DFT results

Be2ZnCdTe4 (Pm) | r2SCAN+D3(BJ)-ATM | E_form -0.46 eV/atom
InGa3N4 (P-43m) | GFN1-xTB (tight binding) | atomic volume 13.8 Å3/atom
ordered ZnS₀.₅Se₀.₅ (I-42d) | r2SCAN+D3(BJ) | atomic volume 20.8 Å3/atom
Zr₂Mo₂C₃ (R-3m) | r2SCAN+rVV10 | E_form -0.65 eV/atom
TiTaWRh (F-43m) | PET-OMAD-S (machine-learned potential) | atomic volume 15.5 Å3/atom
NaZnAsO₄ (I-4), +2% [100] uniaxial strain, lateral dimensions fixed | DFT-r2SCAN | total (electronic + ionic) dielectric constant 7.2
Mg₂CdPd₃Zn₂ (Immm) | PET-MAD-S 1.6 (machine-learned potential) | atomic volume 15.7 Å3/atom
ScGaAl2N4 (P-42m), +1% biaxial strain in the (001) plane | DFT-r2SCAN (remark: without LO-TO splitting) | highest-frequency Γ mode without LO–TO splitting 712 cm^-1
BaSr₃Cu₂O₄Se₂ (I4mm) | r2SCAN+rVV10 | atomic volume 18.1 Å3/atom
TiTaWMo (Pmmm) | rSCAN | D(E) averaged from about 0.2 eV below to about 0.2 eV above E_F 1.236 states/eV per atom | average Fermi velocity 4.816 10⁵ m/s
ordered Nb₂Te₀.₂₅Se₀.₇₅ (I4mm) | r2SCAN+D3(BJ) | atomic volume 19.6 Å3/atom
CsMgAgSe2 (Cmme) | PET-OMat-S (machine-learned potential) | incompressibility 17 GPa